Calculations on a dilute Nb solute in Sc2C (space group P-3m1) with DFT-r2SCAN yield a heat of solution of Nb on Sc's site of -0.08 eV, a heat of solution of Nb on Sc's site at saturation of 0.43 eV, a change of volume by one atom of Nb on Sc's site of -6.8 Å³ and a binding energy of Nb on Sc's site with a vacancy of -0.58 eV.